DFT results

According to r²SCAN, Ni4ZnZr (F-43m) has a modulus of elasticity in shear of 78 GPa and a tensile modulus of 205 GPa.

According to r²SCAN, InOs2Zn2 (I4/mmm) has a modulus of elasticity in shear of 65 GPa and a tensile modulus of 174 GPa.

According to r²SCAN, Cr2Be3Si (P63/mmc) has a modulus of elasticity in shear of 149 GPa and a tensile modulus of 309 GPa.

At the r²SCAN level, NiP2W (P6_3/mmc) shows a modulus of elasticity in shear of 121.6 GPa and a tensile modulus of 304 GPa.

At the r²SCAN level, Au2Ni3Zr (R3m) shows a modulus of elasticity in shear of 78 GPa and a tensile modulus of 206 GPa.

At the r²SCAN level, YCoSi (Pnma) shows a modulus of elasticity in shear of 63 GPa and a tensile modulus of 156 GPa.

According to GGA-PBE, WReB (P-62m) (no spin) has a modulus of elasticity in shear of 157 GPa and a tensile modulus of 410 GPa.

At the r2SCAN+rVV10 level, Na3BaNbO5 (C2/m) shows a modulus of elasticity in shear of 30 GPa and a tensile modulus of 78 GPa.

At the r2SCAN+rVV10 level, NaSbO2(OH)2 (P21212) shows a modulus of elasticity in shear of 43 GPa and a tensile modulus of 110 GPa.

According to r2SCAN+rVV10, CuGaLa (Pnma) has a modulus of elasticity in shear of 33 GPa and a tensile modulus of 84 GPa.

At the GGA-PBE level, Be3HfIr2 (P6/mmm) shows a modulus of elasticity in shear of 74.9 GPa and a tensile modulus of 199 GPa.

According to r²SCAN, Cr2O7Sr (Cmme) (spin-restricted) has a modulus of elasticity in shear of 12 GPa and a tensile modulus of 31 GPa.

At the r²SCAN level, alpha-CdO4S shows a modulus of elasticity in shear of 29 GPa and a tensile modulus of 77 GPa.

At the r²SCAN level, BaHgPb (P-3m1) shows a modulus of elasticity in shear of 13 GPa and a tensile modulus of 34 GPa.

At the GGA-PBE level, B6CaNb2 (P6/mmm) shows a modulus of elasticity in shear of 216 GPa and a tensile modulus of 493 GPa.

At the r²SCAN level, NiHg (Pm-3m) shows a modulus of elasticity in shear of 26 GPa and a tensile modulus of 74 GPa.

At the r²SCAN level, CsIO6Sn (Imma) shows a modulus of elasticity in shear of 67 GPa and a tensile modulus of 165 GPa.

At the r²SCAN level, BaSn2Zn2 (P4/nmm) shows a modulus of elasticity in shear of 26 GPa and a tensile modulus of 66 GPa.

At the r²SCAN level, AlCr2Si3 (C2) (spin-restricted) shows a modulus of elasticity in shear of 135 GPa and a tensile modulus of 329 GPa.

At the r2SCAN+rVV10 level, ClIPb (P-62m) shows a modulus of elasticity in shear of 9.7 GPa and a tensile modulus of 26.9 GPa.

According to r²SCAN, BOsZr (Pnma) (spin-restricted) has a modulus of elasticity in shear of 97 GPa and a tensile modulus of 254 GPa.

At the GGA-PBE level, Mg3Nd (Fm-3m) shows a modulus of elasticity in shear of 26 GPa and a tensile modulus of 65 GPa.

According to r²SCAN, Fe2MgP2 (I4/mmm) has a modulus of elasticity in shear of 86.3 GPa and a tensile modulus of 204 GPa.

According to r²SCAN, AuLa2LiO6 (R-3) has a modulus of elasticity in shear of 62 GPa and a tensile modulus of 158 GPa.